Calculated properties

[DFT-HSE06] H_i near the SiO2/Al0.25Ga0.75N interfaces (polar faces of Al0.25Ga0.75N), 0.0 Å into the amorphous SiO2 from interface 2, the N face, (000-1), of Al0.25Ga0.75N against SiO2, bonded to 1 O at charge +1, bonded to 1 N at charge -1 (remark: one site in one model; a metastable level; the H stays a proton, with its electrons on the stack's own atoms; this method missed its lab check; includes rebonding): vertical CTL from q = -1 to q = 0 with respect to the Al0.25Ga0.75N VBM = 1.86 eV, ionic relaxation energy in charge state 0 after a vertical transition from charge state -1 = 1.16 eV, mass-weighted atomic displacement on charge capture or emission, ΔQ (0/-1) = 7.7 amu^½ Å